Simulation summary

Within DFT (r2SCAN), the N–Y complex (N<sub>O</sub>–Y<sub>Ti</sub>) in anatase TiO<sub>2</sub> (charge +1, C1 symmetry, atom: the defect's N, with 1 O, 2 Ti and 1 Y as neighbours) is found to have a largest principal self-force constant with all other atoms frozen of 37.8 eV/Å², a second-largest eigenvalue of the single-atom Hessian (all other atoms frozen) of 20.5 eV/Å² and a self-force constant along the softest principal axis with the rest of the lattice frozen of 3.32 eV/Å². The C–C complex (C<sub>Al</sub>–C<sub>Al</sub>) in alpha-Al<sub>2</sub>O<sub>3</sub> (R-3c, rhombohedral) (charge -4, C1 symmetry, atom: the other of the defect's two C, with 1 C, 1 O and 1 Al as neighbours) was studied in DFT (r2SCAN), where its largest principal self-force constant with all other atoms frozen equals 90.1 eV/Å², its second-largest eigenvalue of the single-atom Hessian (all other atoms frozen) equals 53.3 eV/Å² and its self-force constant along the softest principal axis with the rest of the lattice frozen equals 12.5 eV/Å². The Fe–P complex (Fe<sub>Ga</sub>–P<sub>N</sub>) in GaN (charge +1, C3v symmetry, atom: the defect's P, with 1 Fe and 3 Ga as neighbours) was studied in DFT (r2SCAN), where its largest principal self-force constant with all other atoms frozen equals 16.9 eV/Å², its second-largest eigenvalue of the single-atom Hessian (all other atoms frozen) equals 16.8 eV/Å² and its self-force constant along the softest principal axis with the rest of the lattice frozen equals 16.6 eV/Å². Within DFT (r2SCAN), the As–B complex (As<sub>Si</sub>–B<sub>Si</sub>) in Si (charge 0, C3v symmetry, atom: the defect's B, with 3 Si and 1 As as neighbours) is found to have a largest principal self-force constant with all other atoms frozen of 13.3 eV/Å², a second-largest eigenvalue of the single-atom Hessian (all other atoms frozen) of 13.1 eV/Å² and a self-force constant along the softest principal axis with the rest of the lattice frozen of 9.12 eV/Å². The C–C complex (C<sub>Si</sub>–C<sub>i</sub>) in 4H-SiC (P6<sub>3</sub>mc, hexagonal) (4H polytype, charge +2, Cs symmetry, atom: one of the defect's two C, with 3 C as neighbours) was studied in DFT (r2SCAN), where its largest principal self-force constant with all other atoms frozen equals 55.1 eV/Å², its second-largest eigenvalue of the single-atom Hessian (all other atoms frozen) equals 35.9 eV/Å² and its self-force constant along the softest principal axis with the rest of the lattice frozen equals 20.1 eV/Å². The Cu–H complex (Cu<sub>Zn</sub>–H<sub>i</sub>) in ZnO (charge +1, Cs symmetry, atom: the defect's H, with 1 O and 1 Cu as neighbours) was studied in DFT (r2SCAN), where its largest principal self-force constant with all other atoms frozen equals 44.0 eV/Å², its second-largest eigenvalue of the single-atom Hessian (all other atoms frozen) equals 1.58 eV/Å², its self-force constant along the softest principal axis with the rest of the lattice frozen equals 1.48 eV/Å² and its ΔZPE (H − D, harmonic approximation) equals 83 meV. Within DFT (r2SCAN), a substitutional B atom in Ge (at the measured lattice, charge -1, Td symmetry, atom: the defect's B, with 4 Ge as neighbours) is found to have a largest principal self-force constant with all other atoms frozen of 10.8 eV/Å², a second-largest eigenvalue of the single-atom Hessian (all other atoms frozen) of 10.8 eV/Å² and a self-force constant along the softest principal axis with the rest of the lattice frozen of 10.8 eV/Å². Interstitial H in alpha-quartz SiO<sub>2</sub> (charge +1, C1 symmetry, atom: the defect's H, with 1 O as neighbours) was studied in DFT (r2SCAN) (remark: may depend on the cell's size and k-points), where its largest principal self-force constant with all other atoms frozen equals 35.3 eV/Å², its second-largest eigenvalue of the single-atom Hessian (all other atoms frozen) equals 5.84 eV/Å², its self-force constant along the softest principal axis with the rest of the lattice frozen equals 1.68 eV/Å² and its ΔZPE (H − D, harmonic approximation) equals 88 meV. The C–O complex (C<sub>N</sub>–O<sub>N</sub>) in β-Si<sub>3</sub>N<sub>4</sub> (P6<sub>3</sub>/m, hexagonal) (charge 0, Cs symmetry, atom: the defect's O, with 3 Si as neighbours) was studied in DFT (r2SCAN), where its largest principal self-force constant with all other atoms frozen equals 26.0 eV/Å², its second-largest eigenvalue of the single-atom Hessian (all other atoms frozen) equals 18.6 eV/Å² and its self-force constant along the softest principal axis with the rest of the lattice frozen equals 9.67 eV/Å². Within DFT (r2SCAN), Ca on Hf's site next to interstitial H in monoclinic HfO2 (P21/c) (charge -1, C1 symmetry, atom: the defect's H, with 1 O, 1 Ca and 1 Hf as neighbours) is found to have a largest principal self-force constant with all other atoms frozen of 34.9 eV/Å², a second-largest eigenvalue of the single-atom Hessian (all other atoms frozen) of 5.71 eV/Å², a self-force constant along the softest principal axis with the rest of the lattice frozen of 2.14 eV/Å² and a ΔZPE (H − D, harmonic approximation) of 90 meV. Within DFT (r2SCAN), Al on Zn's site in InGaZnO4 (P2/m) (Ga and Zn ordered in rows, charge +1, Cs symmetry, atom: the defect's Al, with 5 O as neighbours) is found to have a largest principal self-force constant with all other atoms frozen of 26.7 eV/Å², a second-largest eigenvalue of the single-atom Hessian (all other atoms frozen) of 25.4 eV/Å² and a self-force constant along the softest principal axis with the rest of the lattice frozen of 13.2 eV/Å². N replacing O in beta-Ga<sub>2</sub>O<sub>3</sub> (C2/m, monoclinic) (charge +2, at a 3-fold site of O, C1 symmetry, atom: the defect's N, with 1 O and 2 Ga as neighbours) was studied in DFT (r2SCAN), where its largest principal self-force constant with all other atoms frozen equals 36.2 eV/Å², its second-largest eigenvalue of the single-atom Hessian (all other atoms frozen) equals 22.0 eV/Å² and its self-force constant along the softest principal axis with the rest of the lattice frozen equals 6.86 eV/Å². Si replacing Zr in baddeleyite (ZrO<sub>2</sub>) (charge 0, C1 symmetry, atom: the defect's Si, with 4 O as neighbours) was studied in DFT (r2SCAN) (remark: the structure may be metastable in r2SCAN), where its largest principal self-force constant with all other atoms frozen equals 41.4 eV/Å², its second-largest eigenvalue of the single-atom Hessian (all other atoms frozen) equals 39.5 eV/Å² and its self-force constant along the softest principal axis with the rest of the lattice frozen equals 27.2 eV/Å². Within DFT (r2SCAN), interstitial B in zinc blende Si<sub>0.5</sub>Ge<sub>0.5</sub> (an ordered alloy, charge -1, Cs symmetry, atom: the defect's B, with 3 Si and 1 Ge as neighbours) (remark: the defect has a further local mode, which wasn't calculated; may depend on the cell's size and k-points) is found to have a largest principal self-force constant with all other atoms frozen of 16.3 eV/Å², a second-largest eigenvalue of the single-atom Hessian (all other atoms frozen) of 14.6 eV/Å² and a self-force constant along the softest principal axis with the rest of the lattice frozen of 9.37 eV/Å². Within DFT (r2SCAN), the vacancy–H complex (V<sub>Hf</sub>–H<sub>i</sub>) in HfSiO<sub>4</sub> (I4<sub>1</sub>/amd, tetragonal) (charge -1, C1 symmetry, atom: the defect's O, with 1 O, 1 Si and 1 Hf as neighbours) (remark: further local modes may be missing) is found to have a largest principal self-force constant with all other atoms frozen of 28.3 eV/Å², a second-largest eigenvalue of the single-atom Hessian (all other atoms frozen) of 21.9 eV/Å² and a self-force constant along the softest principal axis with the rest of the lattice frozen of 6.14 eV/Å². The H–O complex (H<sub>i</sub>–O<sub>i</sub>) in ordered Hf<sub>0.5</sub>Zr<sub>0.5</sub>O<sub>2</sub> (Pc, monoclinic) (polar orthorhombic phase, Hf and Zr in alternate (001) planes, charge -1, at a 3-fold site of O, C1 symmetry, atom: the defect's H, with 1 O and 2 Zr as neighbours) was studied in DFT (r2SCAN) (remark: further local modes may be missing), where its largest principal self-force constant with all other atoms frozen equals 37.4 eV/Å², its second-largest eigenvalue of the single-atom Hessian (all other atoms frozen) equals 4.30 eV/Å², its self-force constant along the softest principal axis with the rest of the lattice frozen equals 2.87 eV/Å² and its ΔZPE (H − D, harmonic approximation) equals 91 meV.